Simulation summary

With r2SCAN+rVV10, we obtain for an F atom (in F4H3N2W; bonded to W; accepting an H bond from O; one of 3 alike) of the adsorbed product of the step O-WF5* + N2H4 → O-WF4(NHNH2)* + HF (earlier: WF6 binds at O-H and loses F as HF) on α-cristobalite SiO2(101) with 4.9 single silanols per nm² (coverage 0.61 per nm²) (remark: the product may have lower forms) a d(F–W) of 1.94 Å, a d(H···A) of the H-bond accepted from O of 1.73 Å and a height above the topmost non-hydrogen atom of the adsorbate-free surface of 1.3 Å.
With r2SCAN with HSE06 band edges, we obtain for Pb on Ga's site in luzonite Ga3AlAs4 [P-43m] (an ordered alloy) (remark: a charge may not be stable; this method missed its lab check) a lowest charge state that is stable of -1 e.
With r2SCAN with HSE06 band edges + a polaron self-interaction correction, we obtain for interstitial P in rhombohedral BaTiO3 [R3m] (remark: a lower state may be missing; such peaks were too low in GaN) a luminescence band maximum for radiative capture of a hole by the defect with charge +2 of 2.69 eV.
Calculations on one Sr atom on suspended single-layer 1H-MoSe2 with a vacancy cluster of one Mo plus three nearest-neighbour Se atoms, cut from the top face with RPBE on r2SCAN+rVV10 geometries (remark: not checked against measurements; leaving the opening costs more) yield a permeation barrier through the sheet from the upper side, relative to the adsorption site where the atom lands of 1.26 eV, a penetration barrier from below, relative to the landing site of 1.13 eV and a through-sheet diffusion barrier from the deepest site of 1.48 eV.
Calculations on interstitial C near the interface of SiO2 on the polar faces of 4H-SiC (model 3) (5.0 Å into the amorphous SiO2 from interface 2, the C face, (000-1), of 4H-SiC against SiO2, bonded to 1 O + 1 Si at charge +2, bonded to 1 O + 2 Si at charge -2, Fermi level at the VBM of 4H-SiC, against graphite) with HISS (remark: one site in one model; includes a wider rearrangement of the stack; not converged with the cell's size; not checked against measurements) yield an E^f (q = +2) of 3.43 eV.
With rev-vdW-DF2, we obtain for the reaction SiH3CH3* → SiH2CH3* + H* on Si-terminated IrSi(011) (axes b < a < c) precovered with 8.9 CH3 per nm² (periodic surface cell of 1.57 square nanometres) (remark: the layer has a lower arrangement that the search missed; counts from the reactant's rearranged layer; the top may be too high, as its layer is in a higher form than the reactant's) a d_TS(Si-H), breaking bond of 1.85 Å, an abs(ν_imag) at the TS, rigid slab of 911 cm^-1, a net adsorbate charge at the transition state from Bader analysis of -0.20 e and a zero-point energy correction to the forward activation energy of -0.05 eV.
Calculations on Gd incorporated on the Ti sublattice in anatase TiO2 (growth conditions chosen to minimise the dopant's formation energy, chemical potentials of -8.31 eV (Gd) and -7.8 eV (Ti) referenced to the elements) with r2SCAN with HSE06 band edges (remark: the guest's 4f shell is frozen; not checked against measurements) yield a formation energy in the +2 charge state with the Fermi level at the valence band maximum of 1.91 eV, a formation energy in the +1 charge state with the Fermi level at the valence band maximum of 2.58 eV and a formation energy in the 0 charge state with the Fermi level at the valence band maximum of 3.55 eV.
Calculations on a PKA on the Si sublattice of ordered Si0.5Ge0.5 [F-43m] (struck atom bonded to 4 Ge, 29.7 eV transferred, single event, 144 atoms per cell, 0 K, initial momentum along [-1 0.15 0.55], 46° off the direction to a bonded atom, Ge lying 4.5 Å downrange at a lateral offset of 1.1 Å) with r2SCAN molecular dynamics yield a PKA kinetic energy at t = 413.19 fs of 0.40 eV, a PKA kinetic energy at t = 618.84 fs of 0.19 eV, a PKA kinetic energy at t = 929.35 fs of 0.37 eV and a PKA kinetic energy at t = 1396.23 fs of 0.11 eV.
Calculations on Pd incorporated on the Al sublattice in ordered Sc0.125Al0.875N [Cm] (ordered alloy, Wyckoff position 2a, coordinated by 4 N at an average distance of 1.91 Å) with DFT (r2SCAN) (remark: this charge state isn't settled) yield a nearest-neighbour distance d_NN of Pd (neighbour: N), charge +1 of 2.02 Å, a magnitude of the Pd displacement from its lattice site for defect charge +1 of 0.35 Å, a nearest-neighbour distance d_NN of Pd (neighbour: N), charge 0 of 2.11 Å and a magnitude of the Pd displacement from its lattice site for defect charge 0 of 0.32 Å.
Calculations on an O vacancy with 2 N in place of 2 O beside it near the interface of orthorhombic Hf0.5Zr0.5O2(100) on amorphous SiO2 (0.3 Å beyond interface 1, inside orthorhombic Hf0.5Zr0.5O2) with TASK (remark: one site in one model; a metastable level in HSE06; a nearby site is lower; a lower state of another sort isn't counted; includes a wider rearrangement of the stack; the same calculation in HSE06 missed its lab check) yield a Fermi energy, from the orthorhombic Hf0.5Zr0.5O2 VBM, at which charge states +4 and +3 are equally stable of 0.56 eV.
Calculations on a C atom (bonded to H and 2 C, and to Si of the surface) of intact adsorbed pyridine on 4H-SiC (11-20), clean (surface coverage 0.93 nm⁻²) with r2SCAN ΔSCF on r2SCAN+rVV10 geometries yield a C 1s core-level binding energy (CLBE, from the surface's pre-adsorption vacuum level, aligned to one measured peak) of 289.18 eV, a ΔBE(C 1s) vs. the substrate peak of 1.37 eV, a ΔBE_initial(C 1s) vs. substrate peak of 0.57 eV and a final-state (screening) contribution to the C 1s binding energy shift from the substrate line of 0.80 eV.
Calculations on Mg incorporated on the Ge sublattice in α-quartz GeO2 [P3121] (magnetic moment 4 μB in charge state +2 and 3 μB in charge state +1, metastable configuration in charge states +2 and +1) with hybrid DFT (HSE06) (remark: the same atoms are lower as another defect; such energies were too low in their lab check) yield a vertical luminescence energy for conduction-band electron capture, initial defect charge +2 of 4.09 eV and a vertical optical ionization energy, hole to the valence band, initial charge state +2 of 1.49 eV.